Simulation summary

PW91 run on TiWRu₂ [P4/mmm], +3% (001) biaxial strain finished: density of states within about 0.2 eV of the Fermi level = 0.859 states/eV per atom, mean Fermi velocity = 3.457 10⁵ m/s
PW91 run on Zr₃WRu₂Si₃ [Amm2], +1.5% (001) biaxial strain finished: density of states within about 0.2 eV of the Fermi level = 0.411 states/eV per atom